orthorhombic CsRb<sub>3</sub>OBr<sub>2</sub> (space group Immm)
functional: PBE0-1/3
remark: doubtful: it includes the strain energy of another functional's geometry
alloy formation enthalpy from the I4/mmm parent compounds Rb<sub>4</sub>OBr<sub>2</sub> and Cs<sub>4</sub>OBr<sub>2</sub>: 19.76 meV atom⁻¹

tetragonal Cs<sub>2</sub>Rb<sub>2</sub>OBr<sub>2</sub> (space group I4/mmm)
functional: PBE0-1/3
remark: doubtful: it includes the strain energy of another functional's geometry
alloy formation enthalpy from the I4/mmm parent compounds Rb<sub>4</sub>OBr<sub>2</sub> and Cs<sub>4</sub>OBr<sub>2</sub>: -27.51 meV atom⁻¹